First-principles data

According to DFT (r2SCAN), tetragonal Fe2TiO4 (I41/amd) has a net spin moment of 0.00 μ_B/atom. In experiments on Fe2TiO4 (spinel, Fd-3m), the saturation moment per atom is 0.0514 μB.